According to r²SCAN on r²SCAN+rVV10 geometries, a surface Mo atom (bonded to 10 Mo, and to C of the adsorbate; level with the adsorbate-free surface's top heavy atom; one of 2 alike) beside intact adsorbed benzotriazole on adsorbate-free Mo(110) (surface coverage 0.89 nm⁻²) has a ground-state partial charge on Mo from Bader analysis of 0.10 e, a Bader charge on Mo in the core-hole state, including the charge of the hole of -0.34 e and a spread of the Mo 3d5/2 initial-state shifts across like atoms (highest minus lowest) of 0.22 eV.